Simulation summary

Compound; Case; Theory; Remark; Result
bare amorphous InGaZnO4; Co atom (bonded to 7 C, and to Ga of the surface) of intact adsorbed CoCp(CO)2, coverage 0.86 per nm²; PBEsol ΔSCF on r2SCAN+rVV10 geometries; "not checked against measurements; one small patch, and a learned potential made the glass; a bond of the surface opens; less sure for a transition metal in a compound"; core-level Co 2p3/2 binding-energy shift (relative to Co bonded to 7 C in gaseous CoCp(CO)2) -0.15 eV
bare NiSi(010), in the setting Pnma, whose b is the shortest axis; Co atom (bonded to 3 C and N, and to Si and Ni of the surface) of intact adsorbed Co(CO)3(NO), coverage 0.89 per nm²; RPBE ΔSCF on r2SCAN+rVV10 geometries; "not checked against measurements; the thin slab distorts; the surface is metastable, as it has a lower form; partly dissociated, with a bond stretched by over 18%; a bond of the surface opens; less sure for a transition metal in a compound"; Co 2p3/2 binding energy plus the adsorbate-free surface's work function, minus the 2p3/2 binding energy of Co bonded to N and 3 C in gas-phase Co(CO)3(NO) -3.32 eV
clean Co(0001); "surface Co atom (bonded to 9 Co, and to I of the adsorbate; level with the adsorbate-free surface's top heavy atom; one of 6 alike) beside reacted SiH2I2 (split into SiH (on Co), H (on Co) and 2 × I (on Co)), at a coverage of 1.19/nm²"; r2SCAN ΔSCF on r2SCAN+rVV10 geometries; "its lab check passed, but had no case like this; other products may be lower; about the mean of a spin-split line"; "Co 2p3/2 core-level shift with respect to the substrate line -0.12 eV; initial-state term of ΔEB(Co 2p3/2) relative to the substrate line -0.14 eV; screening component of the substrate-referenced cobalt 2p3/2 binding-energy shift 0.02 eV"
clean Ru(0001); Co atom (bonded to 7 C, and to 2 Ru of the surface) of intact adsorbed CoCp(CO)2, at a coverage of 0.99/nm²; r2SCAN ΔSCF on r2SCAN+rVV10 geometries; "not checked against measurements; at best metastable, as a reacted form is lower; less sure for a transition metal in a compound"; "core-level Co 2p3/2 binding-energy shift (relative to Co bonded to 7 C in gaseous CoCp(CO)2, after adding the adsorbate-free surface's work function) -2.36 eV; initial-state part of the Co 2p3/2 shift (relative to Co bonded to 7 C in gaseous CoCp(CO)2, after adding the adsorbate-free surface's work function) 0.90 eV; final-state (screening) part of the Co 2p3/2 shift (relative to Co bonded to 7 C in gaseous CoCp(CO)2, after adding the adsorbate-free surface's work function) -3.26 eV"